Calculated properties

InAs (F-43m) with C on 6.25% of the As sites (1.1×10²¹ cm⁻³), periodic array of neutral dopants, at the undoped r2SCAN+rVV10 lattice, no spin-orbit coupling by TASK on r2SCAN geometries (remark: not checked against measurements) => number of free holes contributed by each dopant atom 1
AlH$_3$(N(CH$_3$)$_3$)(ads) on Cu(111) by r2SCAN+rVV10//rev-vdW-DF2 (remark: the same calculation in rev-vdW-DF2 missed its lab check on binding energies) => harmonic free energy of adsorption at 10 Pa and 200 °C -0.72 eV, harmonic free energy of adsorption at 10 Pa and 300 °C -0.46 eV, harmonic free energy of adsorption at 10 Pa and 400 °C -0.21 eV
tetragonal Ti$_2$Ni$_2$In in P4$_2$/mnm, no. 136, cell and coordinates from the r²SCAN meta-GGA by HSE06 => ρ₀λ product along a (constant mean free path approximation) 27.5 ×10⁻¹⁶ Ω m², resistivity–mean free path product for transport along c, constant-λ approximation 8.92 ×10⁻¹⁶ Ω m², ρλ product (constant mean free path, from the direction-averaged conductivity) 16.2 ×10⁻¹⁶ Ω m²
thermal ALD of Al3Sc on Al/Sc-terminated Al3Sc(111) from Sc(MeCp)3, then Al(CH3)2Cl, then H2, doses: 10 Pa for 2 s then 100 Pa for 10 s then 100 Pa for 10 s, with 5 s purges by a mean-field microkinetic model on optB88-vdW//rev-vdW-DF2 (worse than guessing on published processes) (remark: this model missed its lab check; growth from the precursor alone may be false; the precursor already loosens a ligand as it lands; the model has no sink for the precursor's carbon, so any that stays limits growth; no growth of Al3Sc, with solid C favoured; that may be false, as this functional puts deposition too far uphill) => net Al growth per cycle at 200 °C 0.00 atoms/nm², net Sc growth per cycle at 200 °C 0.00 atoms/nm²
AlN, nickel substitutional on aluminum (NiAl), total magnetic moment 2 μB for q = +1 and 3 μB for q = 0 by HSE06 (remark: such values missed their lab check) => PL FWHM (0 K, electron capture, initial charge +1) 0.49 eV
gas-phase EI fragmentation TaCl$_5$(OH$_2$) + e⁻ → [TaCl$_4$(OH$_2$)]⁺ + Cl + 2e⁻ by r2SCAN-D4//ωB97X-D3(BJ) (remark: not checked against measurements) => thermochemical reaction threshold ΔE(0 K) 10.49 eV
H-terminated Si(111) with one H per top-layer Si atom, etch step (*Si)SiH2F + HCl(g) → *SiH + SiH2ClF(g) (HCl breaking the last Si-Si back bond), 1.15 nm² surface cell by transition-state theory on ωB97M-V//r2SCAN+rVV10 with a CCSD(T) cluster correction (remark: r2SCAN+rVV10 missed its lab check on barriers) => lg(r/s⁻¹) per free surface site at 25 °C, starting from the gas at a pressure of 1 Torr -20.0, lg(r/s⁻¹) per free surface site at 250 °C, starting from the gas at a pressure of 1 Torr -10.5, lg(r/s⁻¹) per free surface site at 600 °C, starting from the gas at a pressure of 1 Torr -5.3, log10 k (k in s⁻¹) at 25 °C, starting from the adsorbed state -13.8, log10 k (k in s⁻¹) at 250 °C, starting from the adsorbed state -3.1
gaseous Rh(NH2)(chd)⁺, doublet, cation of: amido(1,3-cyclohexadiene)rhodium by ωB97X-D3(BJ) => distance between the rhodium and nitrogen atoms 1.878 Å, minimum center–ligand bond length r(Rh–C) 2.065 Å, maximum centre-to-ligand Rh–C distance 2.318 Å, N-Rh-chd angle 135 degrees
initially bare rutile SnO$_2$(110) surface at HCl coverage of 3.1 nm⁻², removal of one surface atom as SnCl4(g), 1.29 nm² surface cell by rev-vdW-DF2//r2SCAN+rVV10 (remark: not checked against measurements; an upper bound; sensitive to the slab's thickness) => minimum removal energy over the sites sampled, any ligands coming from the surface 6.65 eV
gaseous SiF4(thf), name: tetrafluoro(tetrahydrofuran)silicon by r2SCAN-D4//ωB97X-D3(BJ) (remark: not checked against measurements) => ionization energy without geometry relaxation 10.54 eV, adiabatic ionization energy (cation is a weakly bound complex of fragments) 9.02 eV
single W interstitial in the interior of a freestanding, 2% biaxially compressed 2H-WSe$_2$ monolayer by rev-vdW-DF2 (remark: the same atoms are lower as another defect; not checked against measurements) => neutral defect formation energy referenced to bcc W 6.38 eV, neutral-state formation energy at the W-rich chemical potential limit 6.38 eV, neutral-state formation energy at the Se-rich chemical potential limit 7.82 eV
amorphous MoO$_3$ with 4.1 OH/nm² (model of the native oxide on Mo), reaction O-[C3H9Si]* + HfCl4 → O-HfCl3* + [C3H9Si]Cl at a full inhibitor layer of (dimethylamino)trimethylsilane (bound by SiMe3(NMe2) + H* → SiC3H9* + C2H7N; 2.7 per nm²), 1.46 nm² supercell by r2SCAN+rVV10 (remark: an unconfirmed saddle; one patch of a glass that a learned potential made) => Bader net atomic charge of the reacting O at the saddle point -1.02 e, Bader net atomic charge of the reacting Si at the saddle point 2.92 e, Bader net atomic charge of the reacting Hf at the saddle point 2.50 e, Bader net atomic charge of the reacting Cl at the saddle point -0.66 e